First-principles data

formula, symmetry, case, method, result
SnGe3, "P2/m, No. 10", -, MS-B86bl, mean density of states in a window of roughly ±0.2 eV centred on EF 0.057 states/eV per atom
YZrP2, "R-3m, No. 166", -, rMS-RPBEl, mean density of states in a window of roughly ±0.2 eV centred on EF 0.374 states/eV per atom; average vF 6.496 10⁵ m/s
CaNiGa2(001) surface, "Cmcm, No. 63", 13.8 Å thin film, r2SCAN+rVV10, mean density of states in a window of roughly ±0.2 eV centred on EF 0.514 states/eV per atom
Pt2Pd3Cu(110) surface, "P4/mmm, No. 123", 5.8 Å thin film, HSEsol, mean density of states in a window of roughly ±0.2 eV centred on EF 0.555 states/eV per atom
Ca6AuAg, I4/mmm, "(100) surface, 5.2 Å film", PBEsol, mean density of states in a window of roughly ±0.2 eV centred on EF 1.054 states/eV per atom
Y2Nb2C3(110) surface, "C2/m, No. 12", 9.7 Å thin film, r2SCAN+D3(BJ), mean density of states in a window of roughly ±0.2 eV centred on EF 0.459 states/eV per atom
ScHf2Zn9, -, "slab model of the (100) surface, thickness ≈ 8 Å, indices referred to the ordered cell, Hg substituted for the outermost Zn", HISS, mean density of states in a window of roughly ±0.2 eV centred on EF 0.551 states/eV per atom
TiTa2NbC4, I-4m2, "(100) surface, 11.0 Å film", HSE12s, mean density of states in a window of roughly ±0.2 eV centred on EF 0.334 states/eV per atom
CaMg2Cu2(010) surface, "C2/m, No. 12", 8.1 Å thin film, PBEsol, mean density of states in a window of roughly ±0.2 eV centred on EF 0.529 states/eV per atom
MoAl2(001) surface, "Cmcm, No. 63", 9.2 Å thin film, LDA, mean density of states in a window of roughly ±0.2 eV centred on EF 0.701 states/eV per atom
TaSn2S4Se2, "Cm, No. 8", -, LDA, mean density of states in a window of roughly ±0.2 eV centred on EF 0.237 states/eV per atom
Ni5SnAs2, Immm, -, PBEsol, mean density of states in a window of roughly ±0.2 eV centred on EF 0.673 states/eV per atom
ScCoPdAl, F-43m, "(110) surface, 4.3 Å film", r²SCAN, mean density of states in a window of roughly ±0.2 eV centred on EF 0.569 states/eV per atom; spin polarization near the Fermi level -26.32 %; maximum local spin moment 1.053 μ_B
Ti3Ru2, "P4/mmm, No. 123", -, vdW-DF-cx, mean density of states in a window of roughly ±0.2 eV centred on EF 0.611 states/eV per atom
Ba2InO4, "I4/mmm, No. 139", -, BLYP, mean density of states in a window of roughly ±0.2 eV centred on EF 1.185 states/eV per atom
Fe3Ir8(100) surface, "C2/m, No. 12", 8.1 Å thin film, HISS, mean density of states in a window of roughly ±0.2 eV centred on EF 0.480 states/eV per atom; spin polarization near the Fermi level 2.38 %; maximum local spin moment 3.667 μ_B